DFT results

Calculations on an O atom (bonded to 1 In and 3 Zn; 2.94 Å from the defect) (the lower in coupling of 2 such) at an O vacancy (charge 0; the missing O was bonded to 1 In and 4 Zn; nearest metals Zn at 1.7 Å, Zn at 1.7 Å, In at 2.3 Å, Zn at 2.3 Å and Zn at 2.4 Å) in amorphous indium-zinc oxide (1:5 In:Zn) with HSE06 on r2SCAN geometries (remark: such values missed their lab check; a learned potential made the glass; it may ionize in a larger cell) yield a ¹⁷O quadrupole coupling C_Q (eQV_zz/h) of -2.74 MHz.
With r2SCAN meta-GGA, we obtain for an O atom (neighbours Zn at 1.96 Å (which has 4 O), Zn at 2.03 Å (4 O), In at 2.08 Å (3 O), Zn at 2.22 Å (5 O); 3.09 Å from the defect) at an O vacancy holding one H (charge +1; as H on metal; the missing O was bonded to 1 In, 1 Ga and 1 Zn; nearest metals In at 2.0 Å, Zn at 2.0 Å, Ga at 3.4 Å, In at 3.6 Å and Zn at 4.1 Å) in reduced-density amorphous InGaZnO4 (ρ = 4.75 g cm⁻³) (remark: such values missed their lab check; a learned potential made the glass; the sign means little, as η is near 1) a ¹⁷O quadrupole coupling C_Q (eQV_zz/h) of 2.76 MHz and an EFG asymmetry parameter η of 0.95.